First-principles data

Formula  Space group  Case  Functional  D(E) averaged from about 0.4 eV below to about 0.4 eV above EF [states/eV per atom]
ordered Sn₀.₅Ge₀.₂₅Si₀.₂₅  P6₃mc  neutral antisite silicon on the tin sublattice (next to 1 Si and 3 Sn), 32-site supercell  DFT (r2SCAN)  0.181